Task: estimate the SevenNet-l3i5+D3(BJ) (machine-learned potential) result for silicon substituting for boron (site 3 of 3) in Al2B3P5 (Cm) (1 of 9 replaced).
Answer: ΔE_sub -0.15 eV

Task: estimate the PBE result for aluminum substituting for silicon in Cr3Si (trichromium silicide) (Pm-3n) (1 of 8 replaced).
Answer: ΔE_sub 1.05 eV

Q: What does SevenNet-0 (machine-learned potential) give for scandium substituting for zirconium in ZrNbS3Te (P3m1) (1 of 4 replaced) (remark: doubtful: it includes the strain energy of another functional's geometry)?
A: The ΔE_sub is -0.43 eV.

Task: estimate the MACE-MPA-0 (machine-learned potential) result for Hg substituting for Ir in A15 Ti3Ir (Pm-3n) (1 in 8).
Answer: ΔE_sub 1.91 eV

Task: estimate the MACE-MPA-0 (machine-learned potential) result for arsenic substituting for germanium (next to 3 Co and 6 Ti) in Ti3Co3Ge2Si (P3) (1 of 6 replaced).
Answer: ΔE_sub -0.53 eV

Q: What does PET-OMat-S (machine-learned potential) give for Pt substituting for Li in rock-salt LiCl (Fm-3m) (1 in 16)?
A: The ΔE_sub is 5.65 eV.

Q: What does PBE give for iron substituting for vanadium in VO (vanadium monoxide) (I4/mmm) (1 of 16 replaced)?
A: The ΔE_sub is 1.14 eV.

Task: estimate the PET-OMat-S (machine-learned potential) result for Zn substituting for Li in LiH (R-3m) (under -2.4% of biaxial strain in the (111) plane, 1 in 16).
Answer: ΔE_sub 2.36 eV

Q: What does MACE-MPA-0 (machine-learned potential) give for vanadium substituting for chromium in NaCrSe2 (R-3m) (1 of 7 replaced)?
A: The ΔE_sub is -0.27 eV.

Q: What does r2SCAN+D3(BJ) give for bismuth substituting for sulfur in a sheet of In6TeSe3S2 (1 of 6 replaced) (remark: doubtful: it includes the strain energy of another functional's geometry)?
A: The ΔE_sub is 2.48 eV.

Q: What does PBE give for niobium substituting for tungsten in WO3 (tungsten trioxide) (Im-3) (1 of 8 replaced)?
A: The ΔE_sub is -0.07 eV.

Q: What does PET-OMat-S (machine-learned potential) give for a copper substitutional in Co (cobalt) (Fm-3m) (1 of 27 replaced)?
A: The ΔE_sub is 0.34 eV.

Task: estimate the r2SCAN result for mercury substituting for lead in altaite (lead telluride) (1 of 16 replaced) (remark: doubtful).
Answer: ΔE_sub 1.30 eV

Q: What does PET-OMat-S+D3(BJ) (machine-learned potential) give for sulfur substituting for chlorine (next to 2 K and 4 Rb) in K2RbCl3 (I4/mmm) (1 of 15 replaced)?
A: The ΔE_sub is 3.35 eV.

Q: What does r2SCAN give for Si substituting for Ga (site 2 of 2) in Ga2AlN3 (R3) (1 in 16)?
A: The ΔE_sub is 1.01 eV.

Task: estimate the r2SCAN+D3(BJ) result for Al substituting for Sn (site 1 of 2) in Sn2GeSiO8 (Imm2) (1 in 8).
Answer: ΔE_sub -1.86 eV

Task: estimate the PBEsol result for Sb substituting for Cd in CdZn3Se4 (P-43m) (1 in 4).
Answer: ΔE_sub 3.08 eV

Task: estimate the PBE+D3(BJ) result for vanadium substituting for tungsten (next to 6 Se) in WSSe (P-6m2) (1 of 12 replaced).
Answer: ΔE_sub -0.28 eV

Q: What does optB86b-vdW give for Ge substituting for Si in NaAlSi (P4/nmm) (1 in 8) (remark: doubtful: it includes the strain energy of another functional's geometry)?
A: The ΔE_sub is -0.32 eV.

Task: estimate the LDA result for zinc substituting for gallium in GaAl2P3 (P3m1) (1 of 4 replaced).
Answer: ΔE_sub 1.06 eV

Task: estimate the PBEsol result for barium substituting for potassium (6-fold site) in K3GaO3 (C2/m) (1 of 12 replaced) (remark: doubtful).
Answer: ΔE_sub -0.02 eV

Task: estimate the MACE-MPA-0 (machine-learned potential) result for scandium substituting for hafnium in ordered Hf0.5Zr0.5O2 (I-4m2) (1 of 5 replaced).
Answer: ΔE_sub 1.62 eV

Task: estimate the MACE-MPA-0 (machine-learned potential) result for Sb substituting for Se in TiSnS3Se (P3m1) (1 in 4) (remark: doubtful: it includes the strain energy of another functional's geometry).
Answer: ΔE_sub 1.47 eV

Task: estimate the r2SCAN result for Sb substituting for P in wurtzite AlP (P63mc) (1 in 18) (remark: doubtful: it includes the strain energy of another functional's geometry).
Answer: ΔE_sub 1.53 eV

Q: What does SCAN give for phosphorus substituting for selenium (site 3 of 3) in a sheet of ordered Sb2Se1.5Te1.5 (1 of 6 replaced) (remark: doubtful: it includes the strain energy of another functional's geometry)?
A: The ΔE_sub is 1.52 eV.

Q: What does SevenNet-l3i5+D3(BJ) (machine-learned potential) give for aluminum substituting for lead in PbCdI4 (R-3m) (1 of 4 replaced)?
A: The ΔE_sub is 0.33 eV.

Q: What does r2SCAN give for magnesium substituting for aluminum (site 3 of 3) in ordered Ga0.5Al0.5As (P3m1) (1 of 9 replaced)?
A: The ΔE_sub is 0.83 eV.

Q: What does r2SCAN give for boron substituting for germanium in chalcopyrite cadmium germanium arsenide (1 of 8 replaced)?
A: The ΔE_sub is 1.28 eV.

Task: estimate the optB88-vdW result for In substituting for Mo (site 3 of 4) in Mo4S7Se (P3m1) (1 in 16) (remark: doubtful: it includes the strain energy of another functional's geometry).
Answer: ΔE_sub 5.19 eV

Q: What does PET-MAD-S 1.6 (machine-learned potential) give for gallium substituting for silicon in Ta2Si (ditantalum silicide) (I4/mcm) (1 of 8 replaced)?
A: The ΔE_sub is 1.02 eV.

Task: estimate the PBEsol result for Se substituting for S (site 1 of 2) in Sc2S3 (C2/m) (1 in 18).
Answer: ΔE_sub 0.45 eV

Q: What does optB88-vdW give for silicon substituting for nitrogen in Ge3N4 (germanium nitride) (I-43d) (1 of 16 replaced) (remark: doubtful: it includes the strain energy of another functional's geometry)?
A: The ΔE_sub is 3.04 eV.